VCoB2 [Pnma, orthorhombic] | DFT-r2SCAN | enthalpy of formation -0.50 eV atom⁻¹